First-principles data

PBE0-D3(BJ)//ωB97X-D3(BJ) predicts that gaseous SiMe(SiH3) (name: methyl(silyl)silicon) (remark: not checked against measurements) has a vertical ionization energy of 8.06 eV, an adiabatic ionization energy of 7.53 eV, a vertical electron affinity of 1.22 eV, an adiabatic electron affinity of 1.42 eV and an anion vertical detachment energy of 1.52 eV.